Relaxed structures from a DFT study of these cases:
- S on Si's site with added H near the interface of Si4O5N2 on Si(001)
- S on Si's site near the interface of Si4O5N2 on Si(001)

They can include metastable forms and reference structures, such as a clean host or a free molecule. Learned potentials proposed many of the starting structures, and made any amorphous part.

A periodic cell (H7N22O54SSi153, net moment 1 μB), relaxed in r2SCAN:
237
Lattice="11.5491 0 0 0 11.5491 0 -0.5436 -0.5228 28.8671" pbc="T T T"
O 10.911 7.305 0.173
O 3.296 11.339 0.313
O 0.39 11.365 0.295
Si 10.295 11.428 0.496
Si 2.196 3.564 0.648
Si 9.295 3.851 0.572
O 5.13 6.034 0.584
Si 4.56 7.548 0.647
Si 4.938 11.26 0.617
Si 5.199 3.288 0.828
Si 9.464 7.46 1.009
Si 2.261 7.609 1.007
Si 1.84 11.367 1.114
Si 9.551 1.798 1.807
O 5.539 8.082 1.837
Si 5.46 5.25 2.028
Si 1.784 5.542 2.004
Si 9.542 9.595 1.958
Si 5.476 1.461 2.132
Si 1.828 1.841 2.229
Si 9.366 5.528 2.227
Si 5.521 9.675 2.28
Si 1.808 9.441 2.375
Si 7.57 1.735 3.254
Si 11.341 1.879 3.406
Si 7.372 5.628 3.404
Si 11.397 5.58 3.413
Si 7.603 9.673 3.382
Si 3.635 5.577 3.494
Si 11.328 9.479 3.51
Si 3.687 1.741 3.626
Si 3.677 9.586 3.736
Si 7.471 3.671 4.711
Si 7.481 7.631 4.694
Si 11.348 -0.077 4.781
Si 7.567 -0.045 4.812
Si 11.364 3.731 4.845
Si 11.342 7.518 4.801
Si 3.682 3.707 4.905
Si 3.683 7.531 4.864
Si 3.626 -0.081 5.049
Si 9.386 3.742 6.127
Si 9.39 7.558 6.12
Si 5.643 -0.096 6.218
Si 9.459 -0.073 6.188
Si 1.728 3.708 6.226
Si 5.627 3.7 6.204
Si 1.72 7.556 6.177
Si 5.624 7.579 6.175
Si 1.651 -0.087 6.252
Si 9.436 1.852 7.535
Si 5.628 5.653 7.545
Si 9.382 5.656 7.522
Si 1.69 9.497 7.526
Si 5.601 9.505 7.542
Si 9.427 9.503 7.494
Si 1.704 1.814 7.607
Si 5.61 1.8 7.585
Si 1.722 5.652 7.567
Si 3.663 1.794 8.913
Si 7.533 1.829 8.917
Si 11.33 1.832 8.934
Si 11.316 5.648 8.893
Si 3.677 5.662 8.904
Si 3.632 9.524 8.859
Si 7.523 9.523 8.897
Si 11.335 9.51 8.889
Si 7.505 5.681 8.952
Si 3.631 7.623 10.243
Si 11.328 7.595 10.235
Si 3.649 -0.132 10.263
Si 7.55 -0.098 10.264
Si 11.337 -0.114 10.265
Si -0.193 3.736 10.293
Si 3.668 3.717 10.263
Si 7.502 3.738 10.281
Si 7.492 7.637 10.3
Si 1.715 -0.107 11.614
Si 5.601 -0.039 11.577
Si 1.758 3.704 11.644
Si 9.42 3.67 11.621
Si 5.576 3.775 11.641
Si 1.692 7.557 11.602
Si 9.439 7.619 11.629
Si 5.528 7.74 11.637
Si 9.447 -0.148 11.674
Si 9.455 5.632 12.86
Si 5.497 5.782 12.894
Si 1.628 9.496 12.884
Si 1.735 1.781 13.044
Si 5.563 1.831 13.001
Si 9.434 1.765 13.04
Si 1.734 5.636 12.986
Si 5.682 9.699 13.034
Si 9.437 9.494 13.083
Si 7.489 5.792 14.07
S 3.778 10.003 14.14
Si -0.236 5.427 14.264
Si -0.195 1.684 14.423
Si 7.479 1.728 14.372
Si 3.666 1.93 14.415
Si 3.653 5.821 14.371
Si -0.148 9.389 14.399
Si 7.534 9.628 14.539
Si 7.313 3.851 15.287
Si -0.129 7.335 15.56
Si 7.475 7.547 15.636
Si 3.567 3.892 15.749
Si -0.163 -0.263 15.797
Si 3.818 0.028 15.759
Si 11.248 3.564 15.826
Si 7.646 -0.016 16.055
H 3.504 8.77 16.222
Si 3.666 7.304 16.262
Si 9.049 3.841 16.754
Si 5.62 4.396 16.812
Si 9.463 7.068 16.793
Si 1.798 0.084 16.993
H 1.813 1.586 17.021
Si 5.79 6.714 17.049
Si 1.62 4.292 17.097
Si 1.563 6.73 17.076
Si 5.619 -0.073 17.309
N 9.288 5.404 17.43
Si 9.705 -0.071 17.474
O 8.302 2.73 17.785
O 5.355 10.07 18.177
O 1.256 7.771 18.322
O 6.022 3.889 18.36
N 9.77 7.604 18.431
O 10.256 1.09 18.528
N 5.671 1.288 18.451
O 9.483 10.206 18.464
Si 6.908 2.554 18.621
O 1.967 3.606 18.553
O 6.321 6.881 18.587
Si 9.717 5.978 18.966
Si 1.857 -0.111 19.361
Si 9.398 8.91 19.435
O 11.153 5.422 19.481
O 3.4 8.621 19.528
Si 4.428 9.887 19.527
N 3.571 -0.152 19.616
Si 1.795 8.326 19.733
Si 4.552 1.267 19.807
Si 7.174 7.017 19.949
Si 10.873 1.282 20.036
N 1.053 1.419 19.956
Si 1.926 2.972 20.045
N 7.815 8.631 20.032
O 7.418 2.284 20.124
N 1.197 9.953 20.088
N 8.518 5.885 20.159
N 3.491 2.471 20.58
O 1.389 7.051 20.748
O 7.56 -0.34 20.808
Si 0.463 5.656 20.848
O 10.385 8.992 20.777
O 5.414 9.651 20.786
O 10.587 -0.044 20.907
O 10.162 2.47 20.892
O 1.332 4.237 20.981
H 6.185 6.808 21.005
Si 7.015 9.707 21.072
Si 7.061 1.147 21.248
Si -0.103 10.171 21.201
N 5.381 1.117 21.361
Si 9.036 5.607 21.764
H 2.924 0.473 22.104
Si 3.891 1.573 22.086
N 10.767 5.827 22.058
O 8.635 4.117 22.247
Si 9.272 2.636 22.265
O 8.023 1.607 22.463
O 8.12 6.666 22.585
O 7.307 9.242 22.61
O 0.527 10.38 22.691
Si 7.235 7.79 23.33
O 5.647 7.399 23.378
O 3.948 2.037 23.649
O 10.209 2.42 23.554
Si 10.972 6.146 23.741
H 1.263 4.709 23.769
O 10.806 7.734 24.076
Si 1.012 10.889 24.182
N 0.874 5.455 24.331
O 3.23 8.082 24.34
O 2.522 -0.076 24.381
H 7.084 4.367 24.353
O 9.658 5.521 24.483
O 0.073 0.555 24.671
Si 4.709 7.503 24.694
Si 3.585 1.036 24.924
N 7.841 7.741 24.931
Si 10.495 1.668 24.952
N 0.88 9.477 25.132
N 7.113 4.948 25.179
Si 8.39 6.078 25.333
Si 10.906 8.751 25.345
O 4.923 0.274 25.423
O 4.599 6.022 25.385
O 9.792 9.915 25.426
Si 2.202 8.5 25.547
O 9.207 0.923 25.593
N 5.381 8.619 25.819
O 10.982 2.803 25.982
Si 1.357 5.552 25.985
Si 7.061 8.83 26.037
N 7.274 10.552 26.02
O 3.032 1.952 26.137
Si 5.735 5.142 26.176
O 1.818 7.08 26.231
Si 8.902 11.017 26.236
O 2.484 4.472 26.408
O 2.964 9.389 26.649
Si 5.939 -0.079 26.656
O 10.879 7.916 26.725
N 5.101 3.668 26.796
Si 3.407 3.285 27.02
N 0.01 5.263 27.024
N 8.871 6.154 26.959
Si 4.457 9.108 27.169
O 6.499 1.298 27.306
Si -0.394 3.623 27.356
O 6.293 6.035 27.424
Si 10.459 6.516 27.438
O 7.453 8.385 27.556
O 9.225 11.018 27.828
Si 6.085 2.753 27.93
N 5.101 10.544 27.88
Si 7.624 6.8 27.956
O 0.732 2.828 28.188
O 4.376 7.894 28.215
O 9.903 3.606 28.345
O 7.44 3.454 28.465
H 1.198 7.343 28.522
N 3.194 2.986 28.733

A periodic cell (H7N22O54SSi153, charge +1), relaxed in r2SCAN:
237
Lattice="11.5491 0 0 0 11.5491 0 -0.5436 -0.5228 28.8671" pbc="T T T"
O 10.906 7.285 0.161
O 0.391 11.332 0.287
O 3.301 11.306 0.315
Si 10.297 11.409 0.481
Si 9.291 3.837 0.559
O 5.157 6.011 0.585
Si 4.571 7.519 0.642
Si 4.943 11.24 0.617
Si 2.191 3.551 0.654
Si 5.193 3.274 0.82
Si 9.46 7.435 0.995
Si 2.269 7.566 0.999
Si 1.842 11.332 1.104
Si 9.555 1.775 1.792
O 5.543 8.054 1.838
Si 9.544 9.568 1.943
Si 5.471 5.222 2.029
Si 1.784 5.511 2.017
Si 5.479 1.442 2.121
Si 1.832 1.806 2.216
Si 9.37 5.503 2.22
Si 5.527 9.647 2.276
Si 1.812 9.401 2.36
Si 7.577 1.695 3.24
Si 11.347 1.833 3.388
Si 11.393 5.536 3.417
Si 7.385 5.583 3.409
Si 7.611 9.631 3.373
Si 3.643 5.54 3.494
Si 11.331 9.431 3.492
Si 3.69 1.699 3.614
Si 3.679 9.543 3.725
Si 7.487 3.615 4.71
Si 7.491 7.589 4.688
Si 11.369 3.67 4.837
Si 11.345 7.477 4.794
Si 11.356 11.422 4.76
Si 7.574 11.46 4.798
Si 3.69 3.659 4.897
Si 3.69 7.49 4.859
Si 3.632 11.423 5.036
Si 9.403 3.648 6.134
Si 9.398 7.501 6.117
Si 1.734 3.65 6.212
Si 5.638 3.637 6.192
Si 1.724 7.506 6.168
Si 5.633 7.528 6.166
Si 1.656 11.407 6.233
Si 5.65 11.398 6.201
Si 9.47 11.41 6.167
Si 5.643 5.59 7.523
Si 9.406 5.577 7.491
Si 1.695 9.447 7.514
Si 5.611 9.453 7.531
Si 9.434 9.451 7.486
Si 5.619 1.735 7.574
Si 9.444 1.745 7.558
Si 1.711 1.751 7.592
Si 1.73 5.594 7.55
Si 3.639 9.463 8.842
Si 3.669 1.731 8.893
Si 7.524 1.713 8.932
Si 11.357 1.735 8.945
Si 3.689 5.588 8.879
Si 7.536 5.573 8.907
Si 11.327 5.569 8.878
Si 11.344 9.45 8.882
Si 7.531 9.455 8.889
Si 3.678 3.646 10.243
Si 7.552 7.526 10.222
Si 11.322 7.523 10.207
Si 3.648 7.553 10.206
Si 3.648 11.356 10.244
Si 7.524 3.64 10.254
Si -0.187 3.653 10.273
Si -0.188 11.342 10.308
Si 7.512 11.342 10.32
Si 1.696 7.454 11.549
Si 5.602 7.568 11.521
Si 1.759 3.61 11.612
Si 5.601 3.639 11.601
Si 9.433 3.618 11.606
Si 9.448 7.575 11.616
Si 1.776 -0.18 11.672
Si 5.525 -0.171 11.653
Si 9.444 -0.17 11.685
Si 5.553 5.642 12.822
Si 9.477 5.587 12.834
Si 1.732 5.535 12.94
Si 1.7 9.36 12.916
Si 5.567 1.739 13.025
Si 5.639 9.431 12.985
Si 1.742 1.731 13.072
Si 9.441 1.75 13.061
Si 9.42 9.478 13.063
Si 7.517 5.753 14.037
S 3.658 8.797 13.954
Si -0.222 5.417 14.249
Si 3.693 5.548 14.255
Si 7.48 1.731 14.394
Si 3.679 1.821 14.434
Si -0.152 9.41 14.41
Si -0.188 1.703 14.452
Si 7.502 9.639 14.542
Si 7.332 3.861 15.318
Si -0.136 7.352 15.517
H 3.931 10.368 15.495
Si 7.541 7.547 15.563
Si -0.159 -0.24 15.822
Si 3.613 3.776 15.765
Si 3.727 7.297 15.801
Si -0.269 3.614 15.855
Si 7.614 0.025 16.09
Si 3.76 0.165 16.052
Si 9.069 3.878 16.791
Si 5.615 4.456 16.827
Si 9.485 7.109 16.782
Si 5.816 6.825 16.937
Si 1.661 6.904 16.929
Si 1.703 0.273 17.105
H 1.514 1.757 17.097
Si 1.713 4.369 17.083
Si 5.617 0.085 17.427
N 9.29 5.46 17.416
Si 9.7 -0.017 17.491
O 8.32 2.82 17.866
O 1.409 7.903 18.207
O 5.39 10.199 18.257
O 6.055 4.03 18.383
N 9.763 7.671 18.412
O 10.274 1.143 18.534
O 6.3 7.035 18.486
O 9.466 10.267 18.474
N 5.704 1.43 18.556
O 1.999 3.74 18.576
Si 6.925 2.69 18.714
Si 9.699 6.042 18.956
Si 1.854 0 19.422
Si 9.382 8.969 19.436
O 11.138 5.487 19.453
O 3.43 8.722 19.56
Si 4.439 9.998 19.589
N 3.572 -0.044 19.662
Si 1.822 8.422 19.687
Si 4.554 1.379 19.878
Si 7.134 7.105 19.893
N 1.051 1.535 20.005
N 7.794 8.708 20.031
Si 10.872 1.354 20.058
Si 1.93 3.083 20.072
N 8.478 5.956 20.123
N 1.195 10.027 20.071
O 7.406 2.425 20.224
N 3.489 2.581 20.629
O 1.359 7.144 20.659
O 7.547 -0.245 20.833
Si 0.442 5.748 20.821
O 10.379 9.046 20.763
O 10.604 0.015 20.913
O 10.136 2.527 20.901
H 6.119 6.863 20.916
O 5.414 9.744 20.85
O 1.323 4.346 20.986
Si 7.02 9.792 21.099
Si -0.101 10.216 21.196
Si 7.048 1.237 21.308
N 5.367 1.208 21.429
Si 9.009 5.677 21.736
N 10.744 5.909 22.024
H 2.886 0.581 22.127
Si 3.87 1.666 22.142
O 8.629 4.188 22.233
Si 9.263 2.706 22.285
O 8.019 1.675 22.521
O 8.087 6.732 22.543
O 7.33 9.308 22.625
O 0.538 10.39 22.682
Si 7.228 7.846 23.328
O 5.64 7.458 23.361
O 10.211 2.485 23.563
O 3.926 2.093 23.709
H 1.207 4.697 23.749
Si 10.957 6.18 23.721
O 10.804 7.762 24.075
Si 1.007 10.904 24.178
H 7.069 4.388 24.325
N 0.855 5.468 24.303
O 3.223 8.105 24.333
O 2.516 -0.058 24.383
O 9.636 5.552 24.444
O 0.056 0.572 24.634
Si 4.703 7.524 24.682
Si 10.489 1.688 24.942
N 7.834 7.759 24.925
Si 3.57 1.048 24.952
N 0.876 9.498 25.136
N 7.103 4.958 25.159
Si 8.377 6.092 25.315
Si 10.903 8.77 25.349
O 4.91 0.279 25.431
O 4.596 6.034 25.357
O 9.787 9.931 25.42
Si 2.194 8.511 25.542
O 9.201 0.94 25.58
N 5.376 8.623 25.823
O 10.998 2.799 25.984
Si 1.344 5.554 25.96
Si 7.057 8.839 26.042
N 7.269 10.56 26.021
O 3.013 1.94 26.179
Si 5.724 5.149 26.155
O 1.802 7.083 26.206
Si 8.896 11.033 26.226
O 2.471 4.472 26.39
Si 5.931 -0.077 26.658
O 10.87 7.927 26.725
O 2.957 9.381 26.659
N 5.088 3.677 26.789
N 8.864 6.157 26.939
Si 3.394 3.295 27.022
N 0.002 5.265 27.007
Si 4.452 9.1 27.173
O 6.492 1.301 27.304
Si -0.397 3.627 27.353
O 6.284 6.039 27.405
Si 10.453 6.517 27.422
O 7.45 8.384 27.558
O 9.227 11.028 27.819
Si 6.074 2.757 27.919
Si 7.617 6.794 27.942
N 5.101 10.536 27.882
O 0.719 2.835 28.2
O 4.373 7.886 28.221
O 9.888 3.606 28.327
O 7.426 3.454 28.47
H 1.204 7.286 28.513
N 3.186 2.996 28.738

A periodic cell (H7N22O54SSi153, charge +1), relaxed in r2SCAN:
237
Lattice="11.5491 0 0 0 11.5491 0 -0.5436 -0.5228 28.8671" pbc="T T T"
O 10.918 7.31 0.178
O 0.398 11.377 0.302
O 3.306 11.352 0.322
Si 10.303 11.434 0.499
Si 2.202 3.569 0.647
Si 9.3 3.858 0.573
O 5.138 6.042 0.591
Si 4.948 11.269 0.619
Si 4.569 7.556 0.654
Si 5.205 3.294 0.827
Si 9.47 7.468 1.01
Si 2.268 7.617 1.008
Si 1.849 11.377 1.118
Si 9.559 1.808 1.81
O 5.543 8.089 1.849
Si 5.467 5.255 2.031
Si 1.79 5.55 2.003
Si 9.551 9.603 1.959
Si 5.488 1.471 2.139
Si 1.836 1.851 2.234
Si 9.373 5.536 2.228
Si 5.53 9.684 2.282
Si 1.816 9.45 2.376
Si 7.584 1.751 3.261
Si 11.349 1.891 3.408
Si 7.382 5.639 3.406
Si 11.404 5.591 3.412
Si 7.613 9.685 3.382
Si 3.641 5.588 3.494
Si 11.336 9.49 3.51
Si 3.696 1.754 3.628
Si 3.685 9.599 3.736
Si 7.491 3.69 4.723
Si 7.492 7.644 4.692
Si 11.356 -0.065 4.779
Si 7.579 -0.032 4.813
Si 11.374 3.744 4.847
Si 11.351 7.53 4.799
Si 3.692 3.721 4.907
Si 3.692 7.543 4.861
Si 3.635 -0.068 5.05
Si 9.409 3.763 6.147
Si 9.401 7.573 6.12
Si 1.658 -0.071 6.248
Si 5.653 -0.082 6.214
Si 9.471 -0.059 6.19
Si 1.737 3.725 6.225
Si 5.64 3.716 6.203
Si 1.729 7.57 6.172
Si 5.634 7.592 6.17
Si 9.446 1.862 7.546
Si 5.644 5.669 7.541
Si 9.41 5.687 7.541
Si 1.697 9.512 7.518
Si 5.612 9.518 7.534
Si 9.437 9.517 7.493
Si 1.71 1.83 7.602
Si 5.622 1.815 7.58
Si 1.735 5.67 7.568
Si 3.64 9.541 8.844
Si 3.671 1.82 8.899
Si 7.537 1.838 8.923
Si 11.345 1.856 8.94
Si 3.691 5.673 8.898
Si 11.35 5.688 8.925
Si 7.531 9.532 8.892
Si 11.347 9.529 8.887
Si 7.52 5.687 8.95
Si 3.653 -0.11 10.236
Si 3.651 7.642 10.224
Si 7.549 -0.096 10.265
Si 11.333 -0.099 10.261
Si 3.675 3.733 10.261
Si 7.506 3.747 10.284
Si -0.187 3.761 10.3
Si -0.185 7.647 10.277
Si 7.519 7.642 10.288
Si 1.728 -0.045 11.596
Si 5.587 -0.026 11.569
Si 1.765 3.747 11.64
Si 9.422 3.684 11.621
Si 5.578 3.778 11.642
Si 1.762 7.603 11.648
Si 9.452 7.626 11.636
Si 5.546 7.709 11.608
Si 9.446 -0.133 11.673
Si 9.462 5.64 12.865
Si 5.502 5.777 12.903
Si 1.731 9.599 12.945
Si 1.717 1.826 13.036
Si 5.561 1.833 13.002
Si 9.426 1.777 13.036
Si 1.751 5.66 13.008
Si 5.662 9.671 12.977
Si 9.444 9.505 13.075
Si 7.495 5.795 14.07
S 3.711 9.857 14.137
Si -0.23 5.441 14.268
Si -0.208 1.704 14.417
Si 7.474 1.728 14.372
Si 3.649 1.914 14.395
Si 3.666 5.809 14.395
Si -0.13 9.411 14.436
Si 7.52 9.617 14.544
Si 7.308 3.852 15.281
Si -0.125 7.339 15.576
Si 7.47 7.536 15.648
Si 3.725 -0.013 15.731
Si -0.199 -0.229 15.804
Si 11.241 3.575 15.827
Si 3.562 3.868 15.761
Si 7.627 -0.022 16.052
Si 3.666 7.284 16.306
H 3.514 8.755 16.316
Si 9.039 3.838 16.751
Si 5.615 4.379 16.811
Si 9.459 7.065 16.81
Si 1.748 0.07 17.019
H 1.847 1.569 17.03
Si 1.61 4.28 17.107
Si 1.555 6.718 17.099
Si 5.792 6.693 17.067
Si 5.595 -0.113 17.29
N 9.284 5.397 17.434
Si 9.676 -0.078 17.494
O 8.287 2.705 17.753
O 5.332 10.04 18.161
O 1.241 7.764 18.334
N 5.636 1.264 18.408
O 6.015 3.862 18.351
N 9.77 7.592 18.442
O 10.234 1.082 18.538
O 9.472 10.186 18.463
Si 6.895 2.521 18.594
O 1.95 3.582 18.552
O 6.33 6.85 18.596
Si 9.715 5.964 18.977
Si 1.841 -0.131 19.386
Si 9.39 8.896 19.448
O 11.153 5.407 19.483
O 3.388 8.601 19.531
Si 4.415 9.865 19.525
N 3.558 -0.173 19.598
Si 4.536 1.249 19.793
Si 1.784 8.309 19.75
Si 10.857 1.27 20.049
N 1.039 1.401 19.961
Si 1.915 2.955 20.05
Si 7.173 6.994 19.966
N 7.806 8.611 20.035
O 7.413 2.238 20.087
N 1.187 9.936 20.105
N 8.518 5.867 20.168
N 3.481 2.451 20.57
O 7.557 -0.362 20.798
O 1.385 7.033 20.756
O 10.375 8.98 20.787
O 5.408 9.638 20.777
O 10.571 -0.059 20.91
O 10.151 2.463 20.897
Si 0.457 5.638 20.858
O 1.326 4.218 20.982
H 6.175 6.786 21.014
Si 7.007 9.69 21.075
Si 7.058 1.124 21.234
Si -0.115 10.16 21.219
N 5.376 1.099 21.336
Si 9.033 5.597 21.779
H 2.929 0.452 22.098
Si 3.893 1.556 22.08
N 10.764 5.814 22.065
Si 9.261 2.628 22.273
O 8.623 4.108 22.254
O 8.009 1.599 22.449
O 8.117 6.666 22.583
O 7.3 9.236 22.612
O 0.52 10.382 22.701
Si 7.233 7.785 23.339
O 5.646 7.395 23.384
O 3.957 2.024 23.637
O 10.197 2.41 23.558
Si 10.974 6.145 23.749
H 1.245 4.687 23.79
O 10.81 7.734 24.079
Si 1.013 10.891 24.192
N 0.878 5.457 24.335
O 3.232 8.087 24.345
O 2.525 -0.076 24.38
H 7.084 4.366 24.362
O 9.655 5.521 24.483
O 0.077 0.56 24.678
Si 4.709 7.504 24.701
Si 3.591 1.035 24.923
N 7.844 7.741 24.936
Si 10.496 1.669 24.961
N 0.883 9.479 25.139
N 7.114 4.95 25.186
Si 8.392 6.078 25.341
Si 10.909 8.751 25.349
O 4.929 0.276 25.424
O 4.599 6.025 25.395
O 9.795 9.916 25.429
O 9.211 0.926 25.605
Si 2.205 8.504 25.554
N 5.384 8.622 25.824
O 10.985 2.81 25.982
Si 1.362 5.556 25.99
Si 7.065 8.832 26.041
N 7.279 10.554 26.024
O 3.038 1.957 26.131
Si 5.737 5.146 26.182
O 1.821 7.084 26.237
Si 8.906 11.017 26.241
O 2.486 4.474 26.413
Si 5.945 -0.074 26.657
O 10.88 7.918 26.729
O 2.967 9.393 26.657
N 5.105 3.671 26.8
Si 3.412 3.287 27.019
N 0.015 5.266 27.031
N 8.875 6.154 26.965
Si 4.462 9.114 27.173
O 6.506 1.303 27.308
Si -0.39 3.626 27.358
O 6.296 6.039 27.431
Si 10.464 6.518 27.443
O 7.458 8.388 27.56
O 9.229 11.017 27.835
Si 6.091 2.757 27.93
N 5.107 10.552 27.883
Si 7.627 6.803 27.959
O 0.734 2.829 28.192
O 4.385 7.906 28.226
O 9.908 3.61 28.348
O 7.442 3.46 28.473
H 1.203 7.354 28.524
N 3.199 2.988 28.734

A periodic cell (H7N22O54SSi153, charge +1), relaxed in r2SCAN:
237
Lattice="11.5491 0 0 0 11.5491 0 -0.5436 -0.5228 28.8671" pbc="T T T"
O 10.914 7.295 0.169
O 3.308 11.327 0.325
O 0.399 11.353 0.299
Si 10.305 11.418 0.497
Si 9.298 3.845 0.57
O 5.154 6.025 0.592
Si 4.95 11.254 0.624
Si 2.198 3.556 0.651
Si 4.575 7.536 0.653
Si 5.199 3.283 0.825
Si 9.468 7.449 1.006
Si 2.274 7.588 1.008
Si 1.849 11.352 1.117
Si 9.562 1.79 1.808
O 5.552 8.071 1.844
Si 5.473 5.236 2.035
Si 1.793 5.527 2.015
Si 9.554 9.582 1.958
Si 5.489 1.457 2.136
Si 1.84 1.827 2.23
Si 9.378 5.517 2.229
Si 5.536 9.664 2.284
Si 1.82 9.422 2.373
Si 7.587 1.722 3.261
Si 11.355 1.86 3.406
Si 7.39 5.606 3.417
Si 11.405 5.56 3.422
Si 7.619 9.654 3.386
Si 3.648 5.562 3.5
Si 11.341 9.456 3.507
Si 3.699 1.726 3.627
Si 3.689 9.569 3.735
Si 7.5 3.652 4.732
Si 7.499 7.613 4.7
Si 7.584 -0.065 4.815
Si 11.357 7.5 4.805
Si 11.365 11.449 4.776
Si 3.7 3.689 4.91
Si 11.382 3.705 4.853
Si 3.699 7.515 4.867
Si 3.642 11.45 5.047
Si 9.409 7.534 6.129
Si 1.667 -0.111 6.247
Si 9.481 -0.106 6.186
Si 1.747 3.686 6.232
Si 5.645 3.675 6.209
Si 9.422 3.704 6.159
Si 1.736 7.536 6.18
Si 5.641 7.559 6.177
Si 5.659 11.429 6.215
Si 5.652 5.63 7.543
Si 9.421 5.635 7.536
Si 1.71 9.478 7.527
Si 5.621 9.484 7.544
Si 9.444 9.479 7.503
Si 1.727 1.783 7.607
Si 5.63 1.771 7.585
Si 9.46 1.794 7.562
Si 1.747 5.633 7.573
Si 3.684 1.758 8.912
Si 7.543 1.764 8.93
Si 3.702 5.638 8.908
Si 7.534 5.637 8.942
Si 11.357 5.637 8.923
Si 3.649 9.5 8.859
Si 7.541 9.492 8.904
Si 11.36 9.488 8.896
Si 11.371 1.783 8.955
Si 3.684 7.604 10.243
Si -0.181 -0.165 10.309
Si 3.688 -0.165 10.27
Si 7.528 -0.152 10.304
Si -0.18 3.701 10.289
Si 3.69 3.682 10.251
Si 7.525 3.686 10.26
Si -0.184 7.599 10.273
Si 7.522 7.587 10.276
Si 1.771 3.666 11.618
Si 5.604 3.69 11.615
Si 9.431 3.65 11.612
Si 1.769 7.539 11.637
Si 9.451 7.611 11.626
Si 5.583 7.704 11.626
Si 5.581 -0.182 11.661
Si 1.789 -0.138 11.666
Si 9.449 -0.147 11.678
Si 9.474 5.619 12.838
Si 5.554 5.71 12.817
Si 5.579 1.752 12.987
Si 1.739 5.581 12.963
Si 1.638 9.472 13
Si 1.724 1.771 13.051
Si 9.429 1.768 13.051
Si 9.404 9.501 13.063
Si 5.52 9.544 13.154
Si 7.512 5.782 14.041
Si -0.227 5.435 14.252
Si 3.705 5.646 14.262
Si -0.203 1.716 14.434
Si 7.468 1.728 14.389
Si 3.676 1.809 14.382
Si -0.225 9.421 14.426
Si 7.503 9.638 14.495
S 3.301 9.448 14.85
Si 7.32 3.869 15.284
Si -0.139 7.354 15.536
Si 7.542 7.567 15.576
Si 3.596 3.796 15.748
H 2.13 9.427 15.682
Si -0.214 -0.219 15.811
Si -0.288 3.608 15.837
Si 3.692 -0.01 15.886
Si 3.729 7.307 15.961
Si 7.619 -0.024 16.054
Si 9.047 3.86 16.76
Si 5.606 4.435 16.802
Si 9.477 7.081 16.796
Si 1.634 6.849 16.976
Si 5.838 6.798 16.964
Si 1.689 0.181 17.072
H 1.708 1.68 17.067
Si 1.677 4.338 17.077
Si 5.605 -0.071 17.333
N 9.277 5.426 17.426
Si 9.664 -0.04 17.498
O 8.287 2.754 17.782
O 5.342 10.081 18.205
O 6.016 3.935 18.342
O 1.345 7.838 18.255
N 5.638 1.323 18.431
N 9.767 7.628 18.429
O 10.234 1.117 18.544
O 6.305 6.954 18.519
O 9.467 10.225 18.469
Si 6.888 2.587 18.613
O 1.97 3.682 18.556
Si 9.698 5.999 18.966
Si 1.829 -0.067 19.404
Si 9.379 8.93 19.44
O 11.135 5.438 19.465
N 3.549 -0.121 19.615
O 3.401 8.65 19.564
Si 4.415 9.92 19.564
Si 1.793 8.362 19.718
Si 4.529 1.303 19.807
Si 7.142 7.048 19.916
N 1.033 1.474 19.977
Si 1.915 3.023 20.048
N 7.791 8.656 20.026
Si 10.852 1.316 20.056
O 7.387 2.308 20.114
N 8.484 5.909 20.14
N 1.176 9.978 20.085
N 3.478 2.51 20.576
O 1.352 7.087 20.699
O 7.55 -0.31 20.804
Si 0.437 5.687 20.836
O 10.363 9.015 20.779
O 5.405 9.693 20.816
O 10.584 -0.019 20.916
O 10.13 2.499 20.901
H 6.129 6.819 20.944
O 1.319 4.281 20.98
Si 7.01 9.737 21.084
Si 7.041 1.173 21.247
Si -0.119 10.187 21.21
N 5.36 1.14 21.352
Si 9.008 5.638 21.754
N 10.743 5.858 22.041
H 2.894 0.515 22.095
Si 3.875 1.602 22.09
O 8.609 4.149 22.239
Si 9.245 2.668 22.279
O 7.991 1.642 22.464
O 8.091 6.702 22.556
O 7.313 9.273 22.616
O 0.525 10.382 22.69
Si 7.225 7.817 23.334
O 5.638 7.431 23.372
O 10.18 2.444 23.563
O 3.948 2.046 23.653
Si 10.96 6.161 23.733
H 1.203 4.673 23.775
O 10.807 7.747 24.075
Si 1.007 10.898 24.184
H 7.073 4.377 24.344
N 0.861 5.459 24.315
O 3.226 8.099 24.339
O 2.518 -0.066 24.374
O 9.637 5.537 24.457
O 0.062 0.568 24.647
Si 4.704 7.516 24.694
Si 3.583 1.04 24.927
N 7.836 7.75 24.93
Si 10.486 1.677 24.953
N 0.877 9.49 25.137
N 7.105 4.955 25.172
Si 8.381 6.085 25.329
Si 10.904 8.759 25.349
O 4.919 0.275 25.425
O 4.596 6.031 25.377
O 9.789 9.922 25.426
Si 2.197 8.508 25.549
O 9.205 0.929 25.601
N 5.378 8.623 25.826
O 10.992 2.805 25.98
Si 1.35 5.552 25.972
Si 7.058 8.835 26.044
N 7.273 10.556 26.026
O 3.028 1.954 26.14
Si 5.728 5.148 26.17
O 1.807 7.082 26.215
Si 8.9 11.021 26.241
O 2.477 4.473 26.399
Si 5.936 -0.076 26.658
O 10.875 7.92 26.726
O 2.959 9.385 26.661
N 5.097 3.674 26.795
Si 3.403 3.29 27.018
N 0.007 5.263 27.017
N 8.869 6.155 26.952
Si 4.454 9.107 27.177
O 6.496 1.303 27.303
Si -0.394 3.624 27.356
O 6.291 6.039 27.418
Si 10.458 6.515 27.432
O 7.455 8.384 27.561
O 9.23 11.016 27.833
Si 6.083 2.757 27.927
N 5.103 10.544 27.884
Si 7.623 6.797 27.954
O 0.727 2.83 28.196
O 4.379 7.895 28.226
O 9.896 3.604 28.335
O 7.435 3.454 28.476
H 1.209 7.313 28.522
N 3.193 2.987 28.733
